[r²SCAN] MgAu3Zn3 in R-3: permittivity at 633 nm (ε1) = -14, permittivity at 633 nm (ε2) = 27